Ca2Sc8N9 (space group R-3m)
functional: r2SCAN
density: 3.85 g/cm^3
formation energy ΔEcp relative to the most competing phases: 41 meV/atom
cohesive energy Ec: 6.11 eV per atom
electronic density of states at the Fermi level N(EF): 0.03 per eV per atom

Fe7GeS32Sc15Tl (space group Cm)
functional: r2SCAN
V/N: 21.0 A^3/atom